DFT results

Formula & Space group & Case & Method & Calculated energy band gap [eV] \\
\hline
MoZn$_{3}$(111) surface & Pm$\bar{3}$m, no. 221 & 4.4 Å thick film & PBEsol+DMFT & 0.00 \\